First-principles data

Q: What does MACE-MPA-0 (machine-learned potential) give for orthorhombic GeMoSi (No. 31)?
A: The cell volume per atom is 15.1 Å³/atom.

Task: estimate the PET-OMat-S (machine-learned potential) result for monoclinic Ge₅N₈Si (No. 6).
Answer: cell volume per atom 12.3 Å³/atom

Task: estimate the DFT-LDA result for hexagonal GePdW (No. 189).
Answer: cell volume per atom 14.6 Å³/atom

Q: What does GGA-PBE give for rhombohedral GeMgO₆SiZn (No. 146)?
A: The cell volume per atom is 9.7 Å³/atom.